DFT results

According to r2SCAN+U, MgFe3B8O16 [P-4] has a theoretical density of 3.75 g cm⁻³ and an energy above the convex hull of competing phases of 60 meV atom⁻¹.
According to r2SCAN, rhombohedral ZrMgS2 [R-3m] (without spin polarization) has a theoretical density of 4.24 g cm⁻³, a cohesive energy per atom of 4.90 eV/atom and a Fermi-level density of states of 0.26 per eV per atom.
At the r2SCAN level, NiAs-type manganese selenide shows a theoretical density of 5.63 g cm⁻³ and a cohesive energy per atom of 3.80 eV/atom. As measured, MnSe (Fm-3m) has a cohesive energy of 680 kJ/mol (heats of formation). As measured, MnSe (cubic, Fm-3m) has a density of 5.59 g/cm³ (288 K).
According to r2SCAN, hexagonal Al3Zr4 [P6/mmm] (without spin polarization) has a theoretical density of 5.36 g cm⁻³, a cohesive energy per atom of 5.30 eV/atom and a Fermi-level density of states of 0.466 per eV per atom. In experiments on Al3Zr4 (P6/mmm), the density is 5.3 g/cm³.
At the r2SCAN level, LiScSiO4 [Pmn21] shows a theoretical density of 3.02 g cm⁻³, an energy above the convex hull of competing phases of 236 meV atom⁻¹ and a cohesive energy per atom of 6.08 eV/atom.
At the r2SCAN level, monoclinic Li3Ga2H12B [C2] shows a theoretical density of 1.56 g cm⁻³, an energy above the convex hull of competing phases of 19 meV atom⁻¹ and a cohesive energy per atom of 2.69 eV/atom.
At the r2SCAN level, hexagonal Sn6Ni6Y [P6/mmm] shows a theoretical density of 8.85 g cm⁻³, an energy above the convex hull of competing phases of 81 meV atom⁻¹, a cohesive energy per atom of 4.22 eV/atom and a Fermi-level density of states of 0.40 per eV per atom.
According to PBE, tetragonal Cr4V [I4/m] (without spin polarization) has a theoretical density of 7.25 g cm⁻³, a cohesive energy per atom of 4.42 eV/atom and a Fermi-level density of states of 0.53 per eV per atom.
According to r2SCAN, 4H-BaRhO3 [P63/mmc] has a theoretical density of 6.94 g cm⁻³, an energy above the convex hull of competing phases of 10 meV atom⁻¹, a cohesive energy per atom of 5.05 eV/atom and a Fermi-level density of states of 0.49 per eV per atom.
According to r2SCAN+rVV10, orthorhombic CrSbS3 (chromium antimony trisulfide) [Pnma] has a theoretical density of 4.41 g cm⁻³, an energy above the convex hull of competing phases of -22 meV atom⁻¹ and a cohesive energy per atom of 3.87 eV/atom.
According to PBE, FeBe [Pm-3m] has a theoretical density of 5.86 g cm⁻³, an energy above the convex hull of competing phases of 63 meV atom⁻¹, a cohesive energy per atom of 4.47 eV/atom and a Fermi-level density of states of 0.99 per eV per atom.
At the r2SCAN level, Nb2Ru3Ge2 [R3m] shows a theoretical density of 9.49 g cm⁻³, an energy above the convex hull of competing phases of -60 meV atom⁻¹ and a cohesive energy per atom of 6.11 eV/atom.
At the r2SCAN level, orthorhombic FeMnNiCl6 [Pnn2] shows a theoretical density of 3.45 g cm⁻³, an energy above the convex hull of competing phases of 31 meV atom⁻¹ and a cohesive energy per atom of 3.49 eV/atom.
According to PBE, cubic AuLi2Sb [F-43m] has a theoretical density of 7.66 g cm⁻³, an energy above the convex hull of competing phases of -49 meV atom⁻¹, a cohesive energy per atom of 2.78 eV/atom and a Fermi-level density of states of 0.08 per eV per atom.
According to r2SCAN+rVV10, monoclinic LiAlCl4 (lithium tetrachloroaluminate) [P21/c] has a theoretical density of 2.09 g cm⁻³, an energy above the convex hull of competing phases of -11 meV atom⁻¹ and a cohesive energy per atom of 3.73 eV/atom.
At the r2SCAN+U level, monoclinic Mn2NaO4 [P21] shows a theoretical density of 4.69 g cm⁻³.
At the PBE level, Heusler MnPd2Sb shows a theoretical density of 9.53 g cm⁻³, an energy above the convex hull of competing phases of 63 meV atom⁻¹, a cohesive energy per atom of 3.80 eV/atom and a Fermi-level density of states of 0.40 per eV per atom.
At the r2SCAN level, CuAu-ordered GaSb0.5As0.5 [P-4m2] shows a theoretical density of 5.43 g cm⁻³ and a cohesive energy per atom of 3.08 eV/atom.
At the r2SCAN level, cubic CrCoKF6 [F-43m] shows a theoretical density of 3.58 g cm⁻³, an energy above the convex hull of competing phases of 13 meV atom⁻¹ and a cohesive energy per atom of 4.43 eV/atom.
At the r2SCAN+U level, monoclinic MnCa3O4 [P2/c] shows a theoretical density of 3.81 g cm⁻³ and an energy above the convex hull of competing phases of 20 meV atom⁻¹.
According to r2SCAN, tetragonal AuTlCl2 [I4/mcm] has a theoretical density of 6.91 g cm⁻³, an energy above the convex hull of competing phases of 20 meV atom⁻¹ and a cohesive energy per atom of 2.78 eV/atom.
According to r2SCAN+rVV10, Si16Sb8As30Te9 [P-3] has a theoretical density of 4.77 g cm⁻³, an energy above the convex hull of competing phases of 39 meV atom⁻¹ and a cohesive energy per atom of 3.46 eV/atom.
At the r2SCAN+rVV10 level, Y2SbAs [R-3m] shows a theoretical density of 5.78 g cm⁻³, an energy above the convex hull of competing phases of 21 meV atom⁻¹, a cohesive energy per atom of 5.23 eV/atom and a Fermi-level density of states of 0.11 per eV per atom.
At the r2SCAN level, wolframite-type magnesium tungstate [P2/c] (without spin polarization) shows a theoretical density of 6.89 g cm⁻³ and a cohesive energy per atom of 6.16 eV/atom. In experiments on MgWO4 (P2/c), the density is 6.89 g/cm³.
At the r2SCAN level, triclinic Na4GeO4 (sodium orthogermanate) [P-1] shows a theoretical density of 3.14 g cm⁻³, an energy above the convex hull of competing phases of -123 meV atom⁻¹ and a cohesive energy per atom of 4.05 eV/atom.
According to r2SCAN+rVV10, hexagonal Bi2O3 (bismuth oxide) [P63mc] has a theoretical density of 10.35 g cm⁻³, an energy above the convex hull of competing phases of 36 meV atom⁻¹ and a cohesive energy per atom of 4.04 eV/atom. When Bi2O3 (P21/c) is measured, the cohesive energy is 3.61 eV per atom (heats of formation). When Bi2O3 (α (bismite), P21/c) is measured, the density is 9.371 g/cm³ (298 K, X-ray density).
At the r2SCAN level, tetragonal PaHoO4 [P4/mmm] shows a theoretical density of 9.99 g cm⁻³ and an energy above the convex hull of competing phases of -155 meV atom⁻¹.
At the r2SCAN level, KHClF [Ima2] shows a theoretical density of 2.02 g cm⁻³, an energy above the convex hull of competing phases of 16 meV atom⁻¹ and a cohesive energy per atom of 3.28 eV/atom.
According to r2SCAN+U, triclinic CoLiSi2O6 [P1] has a theoretical density of 3.61 g cm⁻³.
According to r2SCAN, tetragonal Sn2Mn4Ba [P42/mnm] has a theoretical density of 6.11 g cm⁻³, an energy above the convex hull of competing phases of 111 meV atom⁻¹, a cohesive energy per atom of 3.27 eV/atom and a Fermi-level density of states of 0.25 per eV per atom.
At the r2SCAN+rVV10 level, KF·2H2O [P4mm] shows a theoretical density of 2.01 g cm⁻³ and a cohesive energy per atom of 3.63 eV/atom. Measurements on KF(H2O)2 (orthorhombic, Pmc21) find a density of 1.671 g/cm³.
According to r2SCAN, Sc3ZrSi8 [Pmm2] has a theoretical density of 3.71 g cm⁻³, an energy above the convex hull of competing phases of 49 meV atom⁻¹, a cohesive energy per atom of 5.14 eV/atom and a Fermi-level density of states of 0.30 per eV per atom.